Simulation summary

At the r2SCAN level, rhombohedral CeTh2P2N2 in R-3m shows a bulk modulus B of 112 GPa.
According to r2SCAN, tetragonal HfTiMnC in P4/mmm has a D_calc of 8.56 g/cm³, a cohesive energy (E_coh) of 5.99 eV atom⁻¹ and a D(E_F) of 0.55 per eV per atom.
At the r2SCAN level, LuAl3O6 in P4/nmm shows a D_calc of 4.89 g/cm³, an energy relative to competing phases of 249 meV atom⁻¹ and a cohesive energy (E_coh) of 6.44 eV atom⁻¹.
According to r²SCAN+U, MgScGaO4 in P4122 has a total magnetic moment per atom of 0.0 μB per atom.
At the r2SCAN level, orthorhombic SrY2ZnO5 in Pnma shows a cell volume per atom of 14 Å³ per atom.
At the r2SCAN level, Mg5B4 in R-3m shows a formation energy per atom of -0.1 eV atom⁻¹.
According to r2SCAN, the (100) face of triclinic BaCl2F7 in P1 has a surface energy γ of 0.2 J m⁻².
At the r2SCAN level, the (20-1) face of monoclinic TcNi2B2 in C2/m (no spin) shows a surface energy γ of 2.5 J m⁻².
According to r²SCAN+rVV10, orthorhombic Ti2(CN2)N2 in Immm has a total magnetic moment per atom of 0.0 μB per atom.
At the r2SCAN level, Heusler TiMnCo2 in Fm-3m shows a formation energy per atom of -0.4 eV atom⁻¹.
According to r2SCAN, hexagonal Ti3Ta3N5 in P63mc has a D_calc of 10.63 g/cm³, an energy relative to competing phases of 39 meV atom⁻¹, a cohesive energy (E_coh) of 7.17 eV atom⁻¹ and a D(E_F) of 0.33 per eV per atom.
At the r2SCAN level, orthorhombic Lu2Fe3CoSi4 in C222 shows a formation energy per atom of -0.6 eV atom⁻¹.